Calculated properties

trigonal Ti2P [P31m, #157], point defect S_P (site 2 of 2), 1-in-9 replacement / PBEsol (remark: doubtful) / density of states within about 0.4 eV of the Fermi level: 0.791 states/eV per atom